{"formula": "NiCu2", "case": "(010) film, about 11 Å thick, with Al for the outermost Cu", "xc": "PBEsol", "average DOS within approximately ±0.2 eV of the Fermi level [states/eV per atom]": 0.545}
{"formula": "Ag2NiSn", "sg": "P4/nmm", "case": "(100) surface, 8.4 Å film", "xc": "PBEsol", "remark": "doubtful", "average DOS within approximately ±0.2 eV of the Fermi level [states/eV per atom]": 0.392}
{"formula": "Al₃Ni₂", "case": "(0001) surface slab, about 10 Å thick, with In for the outermost Al", "xc": "PW91", "average DOS within approximately ±0.2 eV of the Fermi level [states/eV per atom]": 0.355}
{"formula": "orthorhombic CuAl₇(110) slab", "sg": "No. 47", "case": "11.4 Å film", "xc": "PBEsol", "remark": "doubtful", "average DOS within approximately ±0.2 eV of the Fermi level [states/eV per atom]": 0.388}
{"formula": "alpha-SnO", "sg": "No. 129", "xc": "LDA", "average DOS within approximately ±0.2 eV of the Fermi level [states/eV per atom]": 0.051}
{"formula": "BaCu", "sg": "P63/mmc", "case": "(10-10) surface, 11.7 Å film", "xc": "PBE", "average DOS within approximately ±0.2 eV of the Fermi level [states/eV per atom]": 0.792}
{"formula": "NaCl-type CdSe(001) slab", "case": "14.3 Å film", "xc": "PBEsol", "remark": "doubtful", "average DOS within approximately ±0.2 eV of the Fermi level [states/eV per atom]": 0.175}
{"formula": "MnP-type PdSi(010) slab", "case": "5.2 Å film", "xc": "r2SCAN", "average DOS within approximately ±0.2 eV of the Fermi level [states/eV per atom]": 0.368}
{"formula": "orthorhombic NiSi₂P₃(100) slab", "sg": "No. 44", "case": "10.5 Å film", "xc": "PBEsol", "average DOS within approximately ±0.2 eV of the Fermi level [states/eV per atom]": 0.443}
{"formula": "CrB-type VB(001) slab", "case": "4.5 Å film", "xc": "PW91", "remark": "doubtful", "average DOS within approximately ±0.2 eV of the Fermi level [states/eV per atom]": 0.439}
{"formula": "TiTaNbC3", "sg": "Imm2", "case": "(010) surface, 6.6 Å film", "xc": "PBE", "average DOS within approximately ±0.2 eV of the Fermi level [states/eV per atom]": 0.240}
{"formula": "WZrSi₂", "case": "(010) surface slab, about 10 Å thick (on the ordered crystal's own axes), with V for the outermost Zr", "xc": "r2SCAN", "average DOS within approximately ±0.2 eV of the Fermi level [states/eV per atom]": 0.497, "spin polarisation of the electronic states near the Fermi level [%]": 10.78, "largest atomic spin magnetic moment [μB]": 2.400}
{"formula": "In", "case": "(001) surface slab, about 13 Å thick, with W for the outermost In", "xc": "r2SCAN", "remark": "doubtful", "average DOS within approximately ±0.2 eV of the Fermi level [states/eV per atom]": 0.779}
{"formula": "rock-salt InN", "sg": "Fm-3m", "case": "(001) surface, 4.7 Å film", "xc": "LDA", "average DOS within approximately ±0.2 eV of the Fermi level [states/eV per atom]": 0.106}
{"formula": "WMo", "sg": "C2/m", "xc": "r2SCAN", "average DOS within approximately ±0.2 eV of the Fermi level [states/eV per atom]": 0.465}
{"formula": "cubic PbBi", "sg": "No. 225", "xc": "PBEsol", "remark": "doubtful", "average DOS within approximately ±0.2 eV of the Fermi level [states/eV per atom]": 0.708}
{"formula": "trigonal Pt₂Al₃", "sg": "No. 164", "xc": "PBEsol", "average DOS within approximately ±0.2 eV of the Fermi level [states/eV per atom]": 0.172}
{"formula": "orthorhombic perovskite SrRuO₃(001) slab", "case": "8.3 Å film", "xc": "PBE", "average DOS within approximately ±0.2 eV of the Fermi level [states/eV per atom]": 0.958}
{"formula": "CoAl₂", "case": "(001) surface slab, about 8 Å thick", "xc": "r2SCAN", "remark": "doubtful", "average DOS within approximately ±0.2 eV of the Fermi level [states/eV per atom]": 1.053}
{"formula": "trigonal NbSSe", "sg": "No. 156", "xc": "PBE", "average DOS within approximately ±0.2 eV of the Fermi level [states/eV per atom]": 0.567, "average Fermi velocity [10⁵ m/s]": 4.742}
{"formula": "Heusler FeCo₂Ge", "sg": "No. 225", "xc": "PBE", "remark": "doubtful", "average DOS within approximately ±0.2 eV of the Fermi level [states/eV per atom]": 0.787, "spin polarisation of the electronic states near the Fermi level [%]": -52.26}
{"formula": "orthorhombic TiMoSi₄(110) slab", "sg": "No. 22", "case": "6.0 Å film", "xc": "PBEsol", "average DOS within approximately ±0.2 eV of the Fermi level [states/eV per atom]": 0.587}
{"formula": "monoclinic MoReS₄", "sg": "No. 6", "case": "two-dimensional structure, 2 layers", "xc": "WC", "average DOS within approximately ±0.2 eV of the Fermi level [states/eV per atom]": 0.480}
{"formula": "tetragonal NbSiAs", "sg": "No. 129", "xc": "PBEsol", "average DOS within approximately ±0.2 eV of the Fermi level [states/eV per atom]": 0.199}